Calculated properties

Cd2Zn3SSe4 (space group R3m), -3% biaxial strain parallel to (11-20)
functional: HSE06 hybrid DFT
cell length a: 4.050 Å
c: 49.12 Å
calculated density: 5.340 g/cc
avg. NN distance r_NN: 2.433 Å
distance from sulfur to the closest atom in its first coordination shell: 2.312 Å
longest center-to-vertex distance in the S coordination polyhedron: 2.513 Å

MgTiPt6 (space group P4/mmm)
functional: rev-vdW-DF2
atomic volume: 15.2 Å3/atom

KNa2TlBrCl3 (space group Pm), +3% (001) biaxial strain, out-of-plane dimension fixed
functional: CAM-B3LYP
calculated lowest direct bandgap: 7.483 eV
elastic strain energy: 6.554 meV per atom
direction-averaged in-plane stress σ_ip (positive for tension): 1.140 GPa

HfAl5 (space group Cmmm), +1% uniaxial strain along [001]
functional: PET-OMat-S (machine-learned potential)
elastic strain energy: 0.602 meV per atom
tension-positive uniaxial stress: 1.161 GPa

NiNb (space group P21/m), on the lattice of NiHf
functional: GGA-PBEsol
density of electronic states g(E) within roughly 0.2 eV on either side of the Fermi level: 1.137 states/eV per atom
Fermi velocity averaged over the Fermi surface: 1.947 10⁵ m/s

BaSrPb4Te6 (space group C2/m), uniaxial strain ε = -3.6% along [010]
functional: HSE06 hybrid DFT
remark: doubtful: the k-points may have missed a band edge, or a crossing of bands
calculated energy band gap: 1.85 eV

2H-SiC (space group P63mc), +4.5% shear strain between [1-100] and [11-20]
functional: r2SCAN meta-GGA
elastic strain energy: 13.94 meV per atom
shearing stress: 9.591 GPa

Pb2Hg2S3Se (space group R-3m)
functional: mBEEF
remark: doubtful: it includes the strain energy of another functional's geometry
formation enthalpy: -0.21 eV/atom

BeLiAgGeS4 (space group I-4)
functional: GGA-PBEsol
elastic stiffness constant C33: 96.55 GPa
elastic stiffness constant C44: 28.05 GPa
Hill-averaged Poisson ratio: 0.318
polycrystalline longitudinal sound velocity: 5.182 km s⁻¹
shear sound speed (polycrystalline): 2.680 km s⁻¹
Debye temperature (elastic): 337.6 K

In2Ga4AlN7 (space group Imm2)
functional: GGA-PBEsol
min. optical phonon freq. at Γ (imag. as negative): 75.44 cm-1

rock-salt BaTe (space group Fm-3m)
functional: GGA-PBEsol
m_e*: 0.34 m_e

Au2PdIn (space group I-4m2)
functional: GGA-PBEsol
elastic stiffness constant C33: 176.3 GPa
elastic stiffness constant C44: 37.32 GPa
orientationally averaged unscreened plasma frequency: 7.151 eV
basal-plane Drude plasma energy ħω_p: 6.524 eV
unscreened plasma frequency along c: 8.263 eV
direction-averaged resistivity scaling figure of merit (ρ_0λ): 9.400 10⁻¹⁶ Ω m²